{"formula": "MnCoNi₆", "sg": "P4/mmm", "case": "neutral cobalt vacancy defect (Vac_Co), 32-atom cell", "xc": "GGA-PBEsol", "DOS near EF (about ±0.4 eV) [states/eV per atom]": 1.220, "spin polarisation of the electronic states near the Fermi level [%]": -36.81, "total spin magnetic moment of the cell [μB]": 32.84, "highest spin moment of any atom [μB]": 3.195}
{"formula": "BiOBr", "case": "Zn substituting for Bi in a sheet, 1 in 8", "xc": "GGA-PBE", "remark": "doubtful: the moment doesn't fit the electron count, so bands are partly filled on this k-mesh", "total spin magnetic moment of the cell [μB]": 0.830, "highest spin moment of any atom [μB]": 0.099}
{"formula": "L10-ordered MnGa", "xc": "MACE-MPA-0 (machine-learned potential)", "average volume per atom [Å3/atom]": 14}
{"formula": "CuInS2", "sg": "P63/mmc", "case": "Ge substituting for In, 1 in 8", "xc": "SCAN", "remark": "doubtful: it includes the strain energy of another functional's geometry", "substitution energy E_sub [eV]": 1.7}
{"formula": "Bi₂FeAlO₆", "sg": "R3", "xc": "PBE+U", "highest spin moment of any atom [μB]": 3.866}
{"formula": "θ-aluminum(III) oxide (100) surface", "sg": "C2/m", "case": "11.6 Å film", "xc": "GGA-PBE", "E_vac − E_CBM [eV]": 2.6, "measured": "Al2O3 (phase not stated): electron affinity = 1.35 eV"}
{"formula": "ordered Ge₀.₃₇₅Si₀.₆₂₅", "sg": "Amm2", "case": "neutral silicon vacancy defect (Vac_Si) (next to 4 Si), under +4.5% of biaxial strain in the (001) plane, 32-atom cell, Ge-rich", "xc": "MS2", "remark": "doubtful: it includes the strain energy of another functional's geometry", "defect formation energy [eV]": 4.4}
{"formula": "ordered Mg₀.₅Zn₀.₅F₂ (100) surface", "sg": "Cmmm", "case": "13.4 Å film", "xc": "GGA-PBEsol", "remark": "doubtful: it includes the strain energy of another functional's geometry", "specific surface energy [J/m2]": 0.5}
{"formula": "PbBiFeTiO6", "sg": "Imm2", "xc": "BLYP", "net magnetic moment μ [μB/atom]": 0.5}
{"formula": "MnFe₆ (100) surface", "sg": "C2/m", "case": "8.7 Å film", "xc": "BLYP", "net magnetic moment μ [μB/atom]": 2.2}
{"formula": "Li2CdGeS4", "sg": "Pmn21", "xc": "GGA-PBEsol", "static dielectric constant ε0": 8}
{"formula": "WAl₁₂", "sg": "Im3̄", "case": "germanium-on-aluminum substitution (Ge_Al), 1 in 24", "xc": "r²SCAN", "DOS near EF (about ±0.4 eV) [states/eV per atom]": 0.289}
{"formula": "ordered AlP₀.₅Sb₀.₅", "sg": "R3m", "case": "neutral phosphorus-on-aluminum antisite defect (P_Al) (next to 1 P and 3 Sb), 28-atom cell", "xc": "LAK", "theoretical widest band gap in the vicinity of the Fermi level [eV]": 0.600, "theoretical occupied-unoccupied gap [eV]": 0.596}
{"formula": "ordered In₀.₅Al₀.₅GaO₃", "sg": "R3", "xc": "PBE+D3(BJ)", "remark": "doubtful", "directionally averaged hole effective mass (harmonic mean) [m₀]": 1.619}
{"formula": "SnPtSe₄", "sg": "P2/m", "case": "atomically thin sheet, 2 layers", "xc": "optB88-vdW", "VBM depth below vacuum [eV]": 5.7}
{"formula": "D022 TaAl3", "sg": "I4/mmm", "case": "(100) surface, 5.8 Å film", "xc": "RPBE", "work function Φ [eV]": 4.3, "measured": "TaAl3 (phase not stated): work function = 3 eV (1500 K, approximate)"}
{"formula": "yttrium(III) nitride", "sg": "P6₃/mmc", "case": "silicon-on-nitrogen substitution (Si_N), 1 in 24", "xc": "GGA-PBEsol", "theoretical occupied-unoccupied gap [eV]": 0.114}
{"formula": "Cd₅ZnSSe₅", "sg": "Cm", "xc": "LDA", "remark": "doubtful: it includes the strain energy of another functional's geometry", "formation energy from the elements [eV atom⁻¹]": -0.5}
{"formula": "β-sodium tetrahydridoborate (001) surface", "sg": "P4₂/nmc", "case": "14.5 Å film", "xc": "r²SCAN", "VBM depth below vacuum [eV]": 7.1}
{"formula": "Pt3Cd", "sg": "Pm-3m", "case": "neutral C interstitial, 32-atom cell, Pt-rich", "xc": "GGA-PBEsol", "defect formation energy [eV]": 0.8}
{"formula": "fluorite-type Al₂Cu", "xc": "WC", "DOS near EF (about ±0.2 eV) [states/eV per atom]": 0.282, "average vF [10⁵ m/s]": 11.36}
{"formula": "3C-gallium monophosphide", "xc": "GGA-PBE", "formation energy from the elements [eV atom⁻¹]": -0.4, "measured": "formation enthalpy = -24.9 kcal/mol (sphalerite, 298 K, from cell with black phosphorus, emf)"}
{"formula": "clausthalite (lead monoselenide)", "case": "(001) surface, 12.2 Å film", "xc": "GGA-PBEsol", "mean NN distance [angstrom]": 2.864, "slab thickness d between the centres of the outermost atoms [angstrom]": 9.044, "shortest interatomic contact [angstrom]": 2.850}
{"formula": "orthorhombic molybdenum digermanide", "xc": "rev-vdW-DF2", "DOS near EF (about ±0.4 eV) [states/eV per atom]": 0.140}